Computed values

When AlSCl [No. 156] (uniaxial strain ∥ [1-100]: +1.5%, transverse dimensions constant) is calculated with r2SCAN+D3(BJ), the lowest optical phonon at the zone centre (negative if imaginary) is 79.38 cm⁻¹. We ran HSE06 hybrid DFT on HfNb3Ru2N6 [P3m1] and found that its formation energy is -0.47 eV/atom.